DFT results

| crystal | functional | remark | forward barrier Ea,fwd, referenced to the adsorbed reactant [eV] |
|---|---|---|---|
| the reaction MoOI3* → MoOI2* + I* on Mo(110) | rev-vdW-DF2 | this method missed its lab check; the barrier may be too low, as DFT didn't follow the whole path | 0.21 |
| CH3C(C)C(CH)CH2* → CH3C(C)C(C)CH2* + H* on Ru(10-15) | rev-vdW-DF2 | this method missed its lab check | 0.01 |